Cs$_2$Dy$_2$NpS$_6$ in C2/m; r²SCAN+rVV10; nearest neighbours (Np–S) 2.70 Å; nearest neighbours (Dy–S) 2.74 Å; nearest neighbours (Cs–S) 3.49 Å
C$_{11}$H$_6$O$_3$ in C2/c; r²SCAN+rVV10; nearest neighbours (C–H) 1.08 Å; nearest neighbours (C–O) 1.22 Å; nearest neighbours (C–C) 1.35 Å
Sc$_3$O$_3$Se in R-3; r2SCAN; nearest neighbours (Sc–O) 2.07 Å; nearest neighbours (Sc–Se) 2.78 Å
Pd8AlSi2 in C2/m; r2SCAN; nearest neighbours (Pd–Si) 2.36 Å; nearest neighbours (Pd–Al) 2.51 Å
Li$_2$CeNpS$_4$ in P2/m; r2SCAN; nearest neighbours (Li–S) 2.78 Å; nearest neighbours (Np–S) 2.82 Å; nearest neighbours (Ce–S) 2.84 Å
Lu$_6$MoSb$_2$ in P-62m; r²SCAN+rVV10; nearest neighbours (Lu–Mo) 2.84 Å; nearest neighbours (Lu–Sb) 3.07 Å
La$_2$Cu$_3$Zn$_2$ in Cmcm; r2SCAN; nearest neighbours (Cu–Cu) 2.38 Å; nearest neighbours (Cu–Zn) 2.58 Å; nearest neighbours (La–Cu) 2.99 Å
NbNi$_6$Ge in P-6m2; r2SCAN; nearest neighbours (Ni–Ni) 2.45 Å; nearest neighbours (Nb–Ni) 2.53 Å; nearest neighbours (Ni–Ge) 2.53 Å
LaPd2Cu in Pnma; r2SCAN; nearest neighbours (Pd–Cu) 2.57 Å; nearest neighbours (La–Cu) 2.90 Å
Sc$_2$MnCuGa$_4$ in Amm2; r2SCAN; nearest neighbours (Ga–Ga) 2.49 Å; nearest neighbours (Cu–Ga) 2.51 Å; nearest neighbours (Mn–Ga) 2.52 Å; nearest neighbours (Sc–Mn) 2.81 Å; nearest neighbours (Sc–Ga) 2.84 Å
EuGaAl$_3$ in I4mm; r2SCAN; nearest neighbours (Ga–Al) 2.50 Å; nearest neighbours (Eu–Ga) 3.28 Å
C$_4$H$_{20}$FO$_4$P in I4$_1$/a; r²SCAN+rVV10; nearest neighbours (H–O) 0.98 Å; nearest neighbours (C–H) 1.09 Å; nearest neighbours (H–F) 1.63 Å; nearest neighbours (C–P) 1.78 Å
VAt$_2$ in P-3m1; r²SCAN+rVV10; nearest neighbours (V–At) 2.94 Å
Li$_2$Tl$_2$PaSe$_4$ in C2/m; r²SCAN+rVV10; nearest neighbours (Li–Se) 2.54 Å; nearest neighbours (Pa–Se) 2.87 Å; nearest neighbours (Tl–Se) 3.33 Å
Y6Ag5Sn in Immm; r2SCAN; nearest neighbours (Y–Ag) 3.09 Å; nearest neighbours (Y–Sn) 3.19 Å
SrPd$_5$Sn$_2$ in Immm; r2SCAN; nearest neighbours (Pd–Sn) 2.61 Å; nearest neighbours (Sr–Pd) 3.36 Å
RhTh$_2$I$_2$ in C2/m; r²SCAN+rVV10; nearest neighbours (Rh–Th) 2.83 Å; nearest neighbours (Th–I) 3.34 Å
Ca$_2$Pt$_3$AuZn$_4$ in P-4m2; r2SCAN; nearest neighbours (Pt–Zn) 2.46 Å; nearest neighbours (Au–Zn) 2.57 Å; nearest neighbours (Ca–Pt) 3.12 Å
Cs$_2$AgNpI$_6$ in P-3m1; r²SCAN+rVV10; nearest neighbours (Ag–I) 3.05 Å; nearest neighbours (Np–I) 3.09 Å; nearest neighbours (Cs–I) 4.19 Å
Na$_2$MnUN$_4$ in P2/m; r2SCAN; nearest neighbours (Mn–N) 2.01 Å; nearest neighbours (U–N) 2.10 Å; nearest neighbours (Na–N) 2.46 Å
PdAg$_6$Au$_5$ in C2/m; r2SCAN; nearest neighbours (Ag–Ag) 2.86 Å; nearest neighbours (Ag–Au) 2.87 Å; nearest neighbours (Au–Au) 2.87 Å; nearest neighbours (Pd–Au) 2.87 Å
SmHoO$_2$Se in P2$_1$/m; r2SCAN; nearest neighbours (Ho–O) 2.19 Å; nearest neighbours (Sm–O) 2.27 Å; nearest neighbours (Ho–Se) 2.95 Å
Sr$_3$Pd$_2$P$_3$ in Cmcm; r2SCAN; nearest neighbours (P–P) 2.24 Å; nearest neighbours (Pd–P) 2.45 Å; nearest neighbours (Sr–P) 3.06 Å
LaPd$_2$Al$_3$ in P6/mmm; r2SCAN; nearest neighbours (Pd–Al) 2.66 Å; nearest neighbours (La–Pd) 3.17 Å
BaAgIn$_2$ in R-3m; r2SCAN; nearest neighbours (Ag–In) 2.86 Å; nearest neighbours (Ba–In) 3.63 Å
LaRh2Al9 in P6/mmm; r2SCAN; nearest neighbours (Rh–Al) 2.31 Å; nearest neighbours (La–Al) 3.52 Å
SrHfCl$_6$ in R-3; r²SCAN+rVV10; nearest neighbours (Hf–Cl) 2.45 Å; nearest neighbours (Sr–Cl) 2.90 Å
MnPdRhSe4 in Cm; r2SCAN; nearest neighbours (Rh–Se) 2.48 Å; nearest neighbours (Pd–Se) 2.52 Å; nearest neighbours (Mn–Se) 2.58 Å
RbNaHfF$_6$ in P-31c; r2SCAN; nearest neighbours (Hf–F) 2.01 Å; nearest neighbours (Na–F) 2.29 Å; nearest neighbours (Rb–F) 2.84 Å
Mg$_6$AgAl in I4/mmm; r2SCAN; nearest neighbours (Mg–Ag) 2.91 Å; nearest neighbours (Mg–Al) 2.91 Å; nearest neighbours (Mg–Mg) 3.13 Å
TlIBr$_4$ in C2/c; r²SCAN+rVV10; nearest neighbours (I–Br) 2.70 Å; nearest neighbours (Tl–Br) 2.77 Å
CsRbHfTe$_3$ in C2/c; r²SCAN+rVV10; nearest neighbours (Hf–Te) 2.73 Å; nearest neighbours (Rb–Te) 3.44 Å; nearest neighbours (Cs–Te) 3.88 Å